Computed values

Within r²SCAN, Na3VO4 in Imma, no. 74 is found to have a cell volume per atom of 15.2 A^3/atom.